Calculations on the product complex of the gas-phase ligand exchange Sb(N(CH3)2)3 + Zn(C2H5)2 → Sb(N(CH3)2)2(C2H5) + Zn(N(CH3)2)(C2H5) (singlet) with ωB97X-D3(BJ) yield a separation of the zinc and nitrogen atoms between which the reaction forms a bond of 1.93 Å and a MBO(Zn–N) for the bond formed during the reaction of 0.62.